{"formula": "BaPtSi3", "sg": "I4mm", "case": "(110) surface", "xc": "r2SCAN meta-GGA", "work function [eV]": 3.43}
{"formula": "monoclinic Zn5Te4Se", "sg": "P2_1, No. 4", "case": "Sb atom occupying a Te lattice site (Sb_Te)", "xc": "the study of a defect (r²SCAN, along one configuration coordinate)", "defect Huang-Rhys factor S": 10.5, "room-temperature linewidth of the acceptor emission band [eV]": 0.25}
{"formula": "monoclinic Th3La2O", "sg": "C2/m, No. 12", "case": "(010)-oriented surface", "xc": "r2SCAN meta-GGA", "surface energy γ [J m⁻²]": 1.01}
{"formula": "trigonal WO3", "sg": "P-3c1, No. 165", "xc": "r2SCAN meta-GGA", "net magnetization [μB/atom]": 0.00}